First-principles data

PbSiC (space group Imm2) by PET-OMat-S (machine-learned potential) (remark: without LO-TO splitting) => highest phonon wavenumber at q = 0 (without LO–TO splitting) 596 cm⁻¹
BaPdCdGa (space group R3m), at the lattice parameters of BaPdInGa by r²SCAN (remark: without LO-TO splitting) => highest phonon wavenumber at q = 0 (without LO–TO splitting) 172 cm⁻¹
CuAl2-type Ta2Ni, -2% isotropic strain within the (100) plane by EAM (force field) (remark: without LO-TO splitting) => highest phonon wavenumber at q = 0 (without LO–TO splitting) 320 cm⁻¹
AlB2-type BaGa2 by r²SCAN (remark: without LO-TO splitting) => highest phonon wavenumber at q = 0 (without LO–TO splitting) 192 cm⁻¹